Simulation summary

crystal, method, remark, "E_a along [11-4], with any defect formation energy included [eV]", change in diffusion activation energy from bulk to boundary (direction of lowest activation energy) [eV], "minimum Q_gb plus segregation energy, relative to lattice diffusion [eV]"
In grain boundary diffusion along the Σ9 (221)[1-10] symmetric tilt boundary in fcc Cu, DFT-r2SCAN, this method missed its lab check; may depend on the cell's width, 1.29, -0.82, -1.29